Calculated properties

VBr2Cl in Ama2; r2SCAN meta-GGA; net magnetic moment μ 0.5 μB/atom
GaKTe₂ in I4̄2d, tetragonal; TPSS (remark: doubtful: it includes the strain energy of another functional's geometry); E_form -0.7 eV per atom
B20-type MnGe, uniaxial strain ε = +1.5% along [001]; MACE-MPA-0 (machine-learned potential); volume per atom 14 Å3/atom
Mg₃TeSe₂ in Immm, orthorhombic; MS0; directionally averaged hole effective mass (harmonic mean) 0.470 mₑ; median of the optical transition energies 5.745 eV
Al₄NiRu₃ in Cmmm, orthorhombic; PET-OMat-S (machine-learned potential); softest optical mode frequency at q = 0 (negative if unstable) 143.1 cm^-1
In₂PtGeO₆ in R3, rhombohedral, uniaxial strain ε = +3.6% along [0001]; r²SCAN+D3(BJ); E_strain 5.681 meV per atom; tension-positive uniaxial stress 4.396 GPa
RbSbV₂O₆ in I4̄2m, tetragonal, external pressure of 6 GPa; r2SCAN meta-GGA; average DOS within approximately ±0.2 eV of the Fermi level 0.332 states/eV per atom; spin polarisation of the electronic states near the Fermi level 100 %; largest atomic spin magnetic moment 1.083 μ_B
Au₂AgSb in Pmmm, orthorhombic; HSE06 hybrid DFT; computed band gap 0.0 eV